Calculated properties

crystal, method, result
TiRe (B2) with Re richness of 1, "Our DFT code (PBE, five facets)", average surface energy 2.05 J m⁻²; surface share of the most exposed facets 76.9 %; averaged surface stress 0.598 N/m
AuZn (B2) with Zn richness of 0.8, DFT (PBE), average surface energy 0.748 J m⁻²; average WF 4.60 eV
NbRe (B2) at Re richness 0.4, VASP (PBEsol), average surface energy 2.84 J m⁻²; spread in electron work function (EWF) 467 meV; averaged surface stress 2.33 N/m